La₂Co₄SiGeN₂ (Amm2) was studied in LDA (remark: doubtful: it includes the strain energy of another functional's geometry), where its mixing enthalpy with respect to Cmcm LaCo₂GeN and Cmcm LaCo₂SiN equals -0.135 meV atom⁻¹.